First-principles data

compound; symmetry; case; functional; result
monoclinic GeSi6; Cm, #8; As substituting for Ge (site 2 of 2), 1 in 6; r2SCAN; "unit-cell parameter a 6.700 Å; unit-cell parameter b 3.863 Å; c-axis lattice parameter 22.18 Å; mean dopant–neighbour distance over the 4 closest atoms 2.421 Å; change in cell volume per atom -0.223 %"
rhombohedral NbTaC2; R-3m, #166; P substituting for C, 1 in 14; r2SCAN; "unit-cell parameter a 3.199 Å; c-axis lattice parameter 15.68 Å; mean dopant–neighbour distance over the 6 closest atoms 2.437 Å; change in cell volume per atom 3.357 %"